rock-salt MgO with 1 B and 1 Li on Mg sites in a 16-formula-unit supercell (stress-free monoclinic Cm phase, most stable ordering found, pseudocubic frame with a ≤ b ≤ c) was studied in GGA-PBEsol (remark: not checked against measurements; includes local shifts around the defects), where its average polar displacement of Mg along a equals 0.021 Å, its b component of the average Mg polar displacement equals 0.021 Å, its average polar displacement of Mg along c equals 0.042 Å and its ionic polarization calculated from formal charges equals 24.8 μC/cm².

Within r2SCAN on r2SCAN+rVV10 geometries, a surface O atom (bonded to H and In, and to Al of the adsorbate; 0.8 Å above the adsorbate-free surface's top heavy atom) beside the adsorbed product of the step O-H* + AlCl3 → O-AlCl2* + HCl on hydroxylated (111) surface of bixbyite-type In₂O₃ with a bridging OH coverage of 3.4 nm⁻² (surface concentration Γ = 0.56 nm⁻²) (remark: the product may have lower forms) is found to have a ground-state Bader charge of O of -1.43 e and a q_Bader(O) with the core hole (hole charge included) of -0.86 e.

Within HSE06 hybrid DFT, an O vacancy near the interface of Al-doped HfO2/SiO2 on Si(001) (0.8 Å into the amorphous SiO2 from interface 2, the first interface of SiO2 with HfO2, total charge 0, reaction: Si-Si + H2O → Si-OH + H-Si) (remark: one path at one site in one model; an end point may not be fully relaxed; may include a change elsewhere in the stack; not checked against measurements) is found to have a relative energy of the initial state (zero: separated neutral site and H₂O gas molecule) of 0.28 eV, an energy of the transition state with respect to the neutral site plus free H₂O of 1.87 eV and a FS energy referenced to the separated reactants, neutral site and gas-phase H₂O of -0.97 eV.

Ir at the Ga position in zinc-blende GaAs (F4̄3m, no. 216) (charge 0, spin 1, about Cs symmetry, nucleus: Ga with 4 As at 2.45 to 2.47 Å, 4.04 Å from the atom with the most spin, mean of 3 alike) was studied in DD-PBE0 on HSE06 geometries (remark: the ground state is unsure), where its integrated spin magnetization in the atom's Voronoi volume equals 0.032 electrons.

Within HSE06 hybrid DFT, polar orthorhombic (Pca21) ZrO2 with Si on 3.12% of the cation sites and Ti on 3.12% of the cation sites (stress-free, one quasi-random Zr30SiTiO64 cell, single domain, axis 1 the long one and 3 along the polarization as counted from fluorite) (remark: not checked against measurements; the polar phase is strongly distorted; functionals disagree widely) is found to have a piezoelectric strain coefficient d33 of -2.3 pm/V and a substrate-clamped piezoelectric response d33,f along c of -4.17 pm/V.

Within r2SCAN on HSE06 geometries, the H interstitial paired with the H interstitial in ZrSiO₄ (I4₁/amd, no. 141) (charge +1, spin 1/2, about C1 symmetry, nucleus: O with 1 Si at 1.61 Å and 2 Zr at 2.16 to 2.21 Å, 2.16 Å from the atom with the most spin) (remark: this charge is never the stable one; in a test radical the isotropic part was over 25% off the all-electron value) is found to have a ¹⁷O A_iso of -2.21 MHz and a ¹⁷O dipolar hyperfine coupling T (A∥ = a_iso + 2T) of -1.77 MHz.

H interstitial close to the Ge(001)/Al₂O₃ interface (2.2 Å into the Ge from interface 2, the lower (001) face of Ge against Al2O3, bonded to 1 O at charge +1, bonded to 1 Ge at charge -1, Fermi level at the VBM of Ge, against H2 molecules) was studied in r2SCAN meta-GGA (remark: one site in one model; its depth differs with its charge; not checked against measurements), where its formation energy of the +1 charge state equals -0.12 eV.

the reaction SiCl4* → SiCl3* + Cl* on Si-terminated Mo3Si(110) precovered with 7.4 Br per nm² (1.35 nm² cell) was studied in harmonic transition-state theory on optB88-vdW//rev-vdW-DF2 (remark: the same calculation in rev-vdW-DF2 missed its lab check on clean surfaces' barriers; the saddle has no imaginary mode on a rigid slab; the layer rearranges into a higher form than its reference, and a lower one may exist; a lower path may have been missed; may be too fast, as any rise to the separated fragments isn't counted), where its log10 of the forward rate constant in s⁻¹ at 200 °C equals -15.2, its log10 of the forward rate constant in s⁻¹ at 300 °C equals -10.5, its log10 of the forward rate constant in s⁻¹ at 400 °C equals -7.2 and its common logarithm of the reaction probability per surface collision from the gas phase at 300 °C, layer blocking not included equals -22.5.